Calculated properties

We ran r2SCAN+U on W2O2(PO4)(P2O7) in P-1 and found that its mean Bader charge (W) is 3.07 e, its mean Bader charge (P) is 3.91 e and its mean Bader charge (O) is -1.38 e.
We ran r²SCAN on Cu3Ga in Pm-3m and found that its mean Bader charge (Cu) is -0.08 e and its mean Bader charge (Ga) is 0.24 e.
When MnAg2Na2Cl6 in C2/m, No. 12 is calculated with r2SCAN+U+rVV10, the mean Bader charge (Na) is 0.88 e, the mean Bader charge (Ag) is 0.62 e, the mean Bader charge (Mn) is 1.45 e and the mean Bader charge (Cl) is -0.74 e.
When Ga2ScNaI6 in R3, No. 146 is calculated with r2SCAN+rVV10, the mean Bader charge (Na) is 0.87 e, the mean Bader charge (Sc) is 1.80 e, the mean Bader charge (Ga) is 0.57 e and the mean Bader charge (I) is -0.64 e.
When Al11CuY in C2/m, No. 12 is calculated with r²SCAN, the mean Bader charge (Y) is 1.57 e, the mean Bader charge (Cu) is -1.58 e and the mean Bader charge (Al) is 0.00 e.
We ran r²SCAN on MnSnSb in Fmmm and found that its mean Bader charge (Mn) is 0.45 e, its mean Bader charge (Sn) is -0.10 e and its mean Bader charge (Sb) is -0.35 e.
When MoW2Te4Se2 in P-6m2, No. 187 is calculated with r2SCAN+rVV10, the mean Bader charge (W) is 0.70 e, the mean Bader charge (Mo) is 1.11 e, the mean Bader charge (Te) is -0.34 e and the mean Bader charge (Se) is -0.57 e.
When K2Cu(CO3)(PO4) in P-1 is calculated with r²SCAN, the mean Bader charge (K) is 0.89 e, the mean Bader charge (Cu) is 1.33 e, the mean Bader charge (C) is 2.37 e, the mean Bader charge (P) is 3.84 e and the mean Bader charge (O) is -1.33 e.
We ran r²SCAN on SrGeSeO6 in P-31c, No. 163 and found that its mean Bader charge (Sr) is 1.72 e, its mean Bader charge (Ge) is 2.54 e, its mean Bader charge (Se) is 2.91 e and its mean Bader charge (O) is -1.19 e.
When CaRhAs2 in I4/mmm is calculated with r²SCAN, the mean Bader charge (Ca) is 1.40 e, the mean Bader charge (Rh) is -0.32 e and the mean Bader charge (As) is -0.54 e.
When C7H12N2O3 in P-1, No. 2 is calculated with r2SCAN+rVV10, the mean Bader charge (C) is 0.68 e, the mean Bader charge (H) is 0.15 e, the mean Bader charge (O) is -1.28 e and the mean Bader charge (N) is -1.34 e.
When Al4ZnSr3O10 in Pca2_1, No. 29 is calculated with r²SCAN, the mean Bader charge (Sr) is 1.63 e, the mean Bader charge (Zn) is 1.28 e, the mean Bader charge (Al) is 2.55 e and the mean Bader charge (O) is -1.64 e.
When C9H8N2O7S in P-1, No. 2 is calculated with r2SCAN+rVV10, the mean Bader charge (C) is 0.23 e, the mean Bader charge (H) is 0.39 e, the mean Bader charge (O) is -1.09 e, the mean Bader charge (N) is -0.51 e and the mean Bader charge (S) is 3.43 e.
We ran r²SCAN on BaNaBS3 in C2/m, No. 12 and found that its mean Bader charge (Na) is 0.86 e, its mean Bader charge (Ba) is 1.54 e, its mean Bader charge (B) is 1.77 e and its mean Bader charge (S) is -1.39 e.
We ran r²SCAN on Eu2ThH8 in Immm and found that its mean Bader charge (Eu) is 1.48 e, its mean Bader charge (Th) is 2.21 e and its mean Bader charge (H) is -0.65 e.
We ran r2SCAN+rVV10 on C14H12N2O3 in Cc, No. 9 and found that its mean Bader charge (C) is 0.23 e, its mean Bader charge (H) is 0.12 e, its mean Bader charge (O) is -1.18 e and its mean Bader charge (N) is -0.53 e.
We ran r2SCAN+rVV10 on RbThSe2Cl in P21/m and found that its mean Bader charge (Rb) is 0.84 e, its mean Bader charge (Th) is 2.32 e, its mean Bader charge (Se) is -1.21 e and its mean Bader charge (Cl) is -0.74 e.
When K3Pm3NpS8 in R-3m is calculated with r2SCAN+rVV10, the mean Bader charge (K) is 0.82 e, the mean Bader charge (Pm) is 1.96 e, the mean Bader charge (Np) is 2.05 e and the mean Bader charge (S) is -1.30 e.
We ran r2SCAN+rVV10 on FeSb in Pmma, No. 51 and found that its mean Bader charge (Fe) is 0.09 e and its mean Bader charge (Sb) is -0.09 e.
We ran r²SCAN on Y4MgPdZn2 in R-3m and found that its mean Bader charge (Y) is 1.42 e, its mean Bader charge (Mg) is 0.53 e, its mean Bader charge (Pd) is -2.15 e and its mean Bader charge (Zn) is -2.04 e.
When PaScS4 in C2/m, No. 12 is calculated with r2SCAN+rVV10, the mean Bader charge (Sc) is 1.88 e, the mean Bader charge (Pa) is 2.34 e and the mean Bader charge (S) is -1.06 e.
We ran r²SCAN on AgBi3S5 in C2/m and found that its mean Bader charge (Ag) is 0.49 e, its mean Bader charge (Bi) is 1.35 e and its mean Bader charge (S) is -0.91 e.
When Ta3CrSe6 in P6_322, No. 182 is calculated with r²SCAN, the mean Bader charge (Cr) is 1.17 e, the mean Bader charge (Ta) is 1.48 e and the mean Bader charge (Se) is -0.93 e.
We ran r2SCAN+rVV10 on Bi6ZnBa2 in C2/m, No. 12 and found that its mean Bader charge (Ba) is 1.22 e, its mean Bader charge (Zn) is -0.04 e and its mean Bader charge (Bi) is -0.40 e.